Calculated properties

thermal ALD of Ru on Ru(0001) from Ru(hfac)2(CO)2, then N2H4, doses: 10 Pa for 2 s then 100 Pa for 10 s, with 5 s purges, hfac: hexafluoroacetylacetonate by a mean-field microkinetic model on rev-vdW-DF2 (worse than guessing on published processes) (remark: this model missed its lab check; the model has no sink for the precursor's carbon, so any that stays limits growth; rests on which adsorbates are assumed to crowd each other; the precursor may go on decomposing, so the real window may end far lower; the film may be impure) → lowest temperature of the ALD window (scanned from 50 to 400 °C) 275 °C
β-gallia in #12, substitutional Nb on the Ga site (Nb_Ga), charge +1, spin 1/2, on the Ga site with 6 O at a mean 2.00 Å, about Cs symmetry, nucleus: Ga with 4 O at 1.82 to 1.85 Å, 3.35 Å from the atom with the most spin, mean of 2 alike by HSE06 (remark: the isotropic part lacks core polarization) → isotropic ⁶⁹Ga hyperfine coupling a 66.0 MHz, axial ⁶⁹Ga hyperfine coupling b (A∥ = a + 2b) 2.38 MHz
cobalt in #194, suspended (0001)-oriented film, 1.19 nm in thickness,, 6 atomic layers, with 9.6 Cl atoms/nm² adsorbed in an ordered layer on the top face by RPBE on rescaled PBEsol geometries (remark: not checked against measurements; the adsorbed atoms are so close that they probably repel and overlap) → adsorption energy per Cl atom (against ½ Cl2, negative if bound, without zero-point energy) -0.67 eV
bond cleavage in Ta(CH3O)(NH2)* yielding Ta(CH3O)(NH)* + H* on ε-TaN(10-11) terminated by N atoms by optB88-vdW//rev-vdW-DF2 (remark: this method puts whole depositions too far uphill) → reaction energy (each species adsorbed separately) -1.04 eV
diffusion of the pair of substitutional Mg and a vacancy on Cu sites in bulk θ-CuAl2 by r2SCAN (remark: not checked against measurements; the defect's lowest form includes an antisite, and might come apart; a path might leave an antisite behind) → migration barrier 1.11 eV
Ni2Al3 in #164, Ar_i diffusion, at the highest saddle for diffusion within the (001) plane, Ar next to 8 Al and 4 Ni, host Al displaced off the lattice sites by r2SCAN → shortest Ar-Al distance 2.44 Å, shortest Ar-Ni distance 2.55 Å, distance of Ar from the nearest ideal Al site (a vacated one) 1.87 Å
Si(001)-(2×1) slab with the remaining surface sites passivated by hydrogen, band of the antisymmetric deformation of SiH3 bonded to Si (2 modes per cell) at the reacting site after the step SiH3Cl(g) → SiH3* + Cl* (at the two atoms of one dimer (bare Si and bare Si)), 2.4 nm² cell by PBEsol (remark: not checked against measurements; the product may have lower forms) → infrared intensity (per cell, field normal to the surface) 0.9 km/mol
amorphous In-Zn mixed oxide with a molar In-to-Zn ratio of 2:1, Zn atom (neighbours O at 1.94, 1.95, 1.99 and 2.00 Å; nearest metal Zn at 2.78 Å; 6.76 Å from the defect) at an O vacancy holding one H (charge 0; as H on metal; the missing O was bonded to 2 In and 2 Zn; nearest metals Zn at 1.8 Å, Zn at 2.1 Å, In at 2.5 Å, In at 2.8 Å and In at 3.1 Å) by r2SCAN (remark: not checked against measurements; a learned potential made the glass; it may ionize in a larger cell; the isotropic part lacks core polarization; this form is never the stable one in HSE06) → isotropic ⁶⁷Zn hyperfine coupling 22.5 MHz, principal ⁶⁷Zn hyperfine value (smallest in size) 21.0 MHz, principal ⁶⁷Zn hyperfine value (middle in size) 21.5 MHz, principal ⁶⁷Zn hyperfine value (largest in size) 25.1 MHz
a-In–Ga–Zn–O with cation ratio In:Ga:Zn = 2:3:1, Ga atom (bonded to 5 O; 2.97 Å from the defect) at an O vacancy with one H 6.0 Å away (charge -1; as H on metal; the missing O was bonded to 1 In and 2 Ga; the metals nearest to the vacant site are In at 2.0 Å, Zn at 2.3 Å, Ga at 2.5 Å, Ga at 3.0 Å and In at 3.1 Å) by r2SCAN (remark: such values missed their lab check; a learned potential made the glass; it may ionize in a larger cell; metals trap two of the electrons, and in HSE06 such forms are almost never as stable as charge +1) → quadrupole coupling C_Q of ⁷¹Ga 11.3 MHz, field-gradient asymmetry η 0.66
wurtzite aluminum nitride, substitutional Tc on the Al site (Tc_Al), charge +1, spin 1/2, about Cs symmetry, nucleus: Al with 4 N at 1.89 to 1.91 Å, 3.22 Å from the atom with the most spin by r2SCAN on HSE06 geometries (remark: the isotropic part lacks core polarization) → isotropic ²⁷Al hyperfine coupling a 12.5 MHz, axial ²⁷Al hyperfine coupling b (A∥ = a + 2b) 1.75 MHz
rutile TiO2 supercell (16 formula units) with 2 Y and 1 W substituting for Ti atoms, lowest arrangement found, stress-free, space group P1, the ideal rutile cell's axes a ≤ b by PBEsol on r2SCAN+rVV10 geometries (remark: this method missed its lab check; the rutile cell can't hold a distortion that may lower it) → optical permittivity along a 6.69, optical permittivity along b 6.67, optical permittivity along c 7.46
the reaction SiH2N(CH3)2* → N(CH3)2* + SiH2* on Mo/Si-terminated tetragonal MoSi2(110) by r2SCAN+rVV10//rev-vdW-DF2 (remark: not checked against measurements) → reaction energy (each species adsorbed separately) 0.00 eV
an O vacancy with 2 La in place of 2 Hf beside it near the interface of orthorhombic HfO2(100) on amorphous SiO2, 0.7 Å into the orthorhombic HfO2 from interface 1 by HSE06 (remark: one site in one model; shallow levels aren't counted; includes a wider rearrangement of the stack) → stable charge with the Fermi level at the VBM of orthorhombic HfO2 0.00 e, stable charge with the Fermi level at the CBM of orthorhombic HfO2 -2 e
cubic gallium(III) phosphide, pair made of substitutional Te on the P site and a P vacancy defect (Te_P–Vac_P), charge +1, spin 1/2, about C1 symmetry, nucleus: P with 4 Ga at 2.33 to 2.37 Å, 2.37 Å from the atom with the most spin by PBEsol on HSE06 geometries (remark: this charge is never the stable one; the isotropic part lacks core polarization; in a test radical the isotropic part was over 25% off the all-electron value) → isotropic ³¹P hyperfine coupling a 93.1 MHz, axial ³¹P hyperfine coupling b (A∥ = a + 2b) 17.2 MHz
Al(CH3CH(CH3)O)(CH3)2(g) + CH3SH(g) → Al(CH3CH(CH3)O)(CH3S)(CH3)(g) + CH4(g) by transition-state theory with Eckart tunneling on ωB97M-V//ωB97X-D3(BJ) (remark: this method missed its lab check on rates) → log10 of the reaction probability per collision (100 °C, high-pressure limit) -10.4, log10 of the reaction probability per collision (200 °C, high-pressure limit) -9.6, log10 of the reaction probability per collision (300 °C, high-pressure limit) -9.0, log10 of the reaction probability per collision (400 °C, high-pressure limit) -8.5
wurtzite gallium(III) nitride in #186, substitutional Pb on the Ga site (Pb_Ga), charge -1, no free-carrier scattering, 1e20 defects/cm³ by r2SCAN + T-matrix and Boltzmann transport (remark: this method missed its lab check on dopants that give free carriers) → mean phonon-defect scattering rate from the mass change alone (1 THz) 0.21 ns⁻¹, mean phonon-defect scattering rate from the mass change alone (1.5 THz) 1.3 ns⁻¹, mean phonon-defect scattering rate from the mass change alone (2 THz) 6.5 ns⁻¹, mean phonon-defect scattering rate from the mass change alone (3 THz) 140 ns⁻¹, mean phonon-defect scattering rate from the mass change alone (4 THz) 70 ns⁻¹, mean phonon-defect scattering rate from the mass change alone (6 THz) 34 ns⁻¹
substitutional beryllium on an niobium site in a-NbN, mean over sites by RPBE on r2SCAN geometries (remark: not checked against measurements; a learned potential made the glass) → substitution energy (against bulk Be and bulk Nb) 1.08 eV
bare molybdenum (110) substrate, band of the bend of SiH bonded to three Mo (the lower in wavenumber of 2 such; one mode per cell) at the reacting site before the step SiH3* → SiH2* + H* (earlier: SiH4 dissociates at its bond to H), 1.1 nm² cell by r2SCAN+rVV10 (remark: not checked against measurements) → infrared intensity (per cell, field normal to the surface) 1.1 km/mol
iridium in #225, free-standing [100] NW (diameter 2.04 nm), 88 atoms per repeat by r2SCAN (remark: this method missed its lab check on elements' work functions) → work function 5.16 eV
interstitial O near the a-La2O3/a-SiO2 interface, 3.3 Å into the amorphous La2O3 from interface 1, bonded to 3 La + 1 O at charge 0, bonded to 4 La at charge -2, Fermi level at the VBM of amorphous La2O3, against O2 molecules by HISS (remark: one site in one model; the defect moves or rebonds away from this site; not checked against measurements) → formation energy (charge -1) 2.23 eV
amorphous Ga-Zn oxide (Ga:Zn = 1:2), O atom (bonded to 2 Ga and 1 Zn; 3.05 Å from the defect) at an O vacancy (charge +2; the missing O was bonded to 3 Zn; nearest metals Zn at 1.8 Å, Zn at 1.9 Å, Ga at 3.0 Å, Ga at 3.1 Å and Ga at 3.2 Å) by HSE06 on r2SCAN geometries (remark: such values missed their lab check; a learned potential made the glass; includes a lasting rearrangement of the glass) → quadrupole coupling C_Q of ¹⁷O 5.94 MHz
HfCp(NMe2)3 adsorbed on Ge(100)-(2×1), with one OH and one H on each dimer, and every OH on the same side of the row, coverage 0.78 per nm², intact by ωB97M-V//r2SCAN+rVV10 (remark: not checked against measurements; partly dissociated, with a bond stretched by over 18%; at best metastable, as a reacted form is lower in r2SCAN+rVV10) → adsorption energy (negative if bound) -1.15 eV
a-In–Ga–Zn–O with cation ratio In:Ga:Zn = 5:1:3, O atom (bonded to 2 In and 2 Zn; 3.07 Å from the defect) at an O vacancy with one H 3.7 Å away (charge +1; as H on metal; the missing O was bonded to 3 In and 1 Zn; the metals nearest to the vacant site are Zn at 1.6 Å, In at 2.1 Å, In at 2.6 Å, Zn at 3.0 Å and In at 3.0 Å) by r2SCAN (remark: such values missed their lab check; a learned potential made the glass) → quadrupole coupling C_Q of ¹⁷O -2.57 MHz, field-gradient asymmetry η 0.42
a single Na adatom on monolayer 1T-PtSe2 by transition-state theory on HSE06//r2SCAN+rVV10 with r2SCAN+rVV10's prefactor (remark: the same calculation in r2SCAN+rVV10 missed its lab check on barriers; the program warned about an electronic state; may depend on the cell and k-mesh; only a scale, as the barrier is under 3 kT) → rate per path of hopping in the easiest direction (250 °C) 2.9e+11 s⁻¹, rate per path of hopping in the easiest direction (400 °C) 4.6e+11 s⁻¹